First-principles data

r²SCAN predicts that TiSi3O8 in P-6m2 (P-6m2 order with 50% unlike pairs) (remark: doubtful: it includes the strain energy of another functional's geometry) has a ΔE_f of -3.05 eV atom⁻¹. EAM (force field) predicts that CoCuAl in P3m1 (remark: doubtful: it relaxed to a cell whose proportions differ from the given one's by over 8%) has a K_0 of 83 GPa. GFN1-xTB (tight binding) gives monoclinic PbSn4Ge3 in Pm (applied [010]–[001] shear of +1.5%) a total energy per atom referenced to zero strain of 0.307 meV atom⁻¹ and a shearing stress (τ) of 0.212 GPa. GGA-PBE gives tetragonal SnHfSiGeO8 in I-4m2 a calculated VBM–CBM gap of 3.01 eV. revPBE+D3(BJ) predicts that θ-Al2O3 in C2/m has an effective mass of electrons of 0.39 m0. r²SCAN gives monoclinic ordered Sc0.5In0.5N in C2/m (-2.25% biaxial strain in (001), no Poisson relaxation) a hole effective mass (harmonic mean over directions) of 0.554 m0. GGA-PBEsol predicts that tetragonal NbZrCN in P4/mmm (uniaxial strain ∥ [001]: -1.5%) has a lowest q = 0 optical phonon frequency ν_opt (minus sign if imaginary) of 205.6 cm^-1. GGA-PBEsol predicts that tetragonal W2TiN3 in I4/mmm (fixed ZrW2N3 cell) has a density of electronic states g(E) within roughly 0.2 eV on either side of the Fermi level of 0.587 states/eV per atom. GGA-PBE gives monoclinic Al2GaN3 in Cm a hole effective mass (harmonic mean over directions) of 0.629 m0. GGA-PBE gives rhombohedral ordered CdSe0.5Te0.5 in R3m (+3% equibiaxial strain in (0001)) a perpendicular strain ε_⊥ along the (0001) normal of -2.297 %. PET-OMat-S (machine-learned potential) gives orthorhombic ZrHf2La in Pmm2 a lowest q = 0 optical phonon frequency ν_opt (minus sign if imaginary) of 60.00 cm^-1. GGA-PBEsol gives trigonal Co2PCl in P3m1 a ΔE_f of -0.12 eV atom⁻¹.